With r2SCAN + spin-orbit coupling, we obtain for BaSrSn₂Se₄ (#10) a spin-splitting energy ΔE (VB) of 0.00 meV, a linear-in-k valence-band spin-splitting parameter of 0.00 eV Å, a magnitude of the conduction-band spin splitting of 0.00 meV and a CB spin-splitting coefficient α of 0.00 eV Å.
With r2SCAN, we obtain for Ba2Sr7 (P-3m1) a theoretical bandgap of 0.00 eV.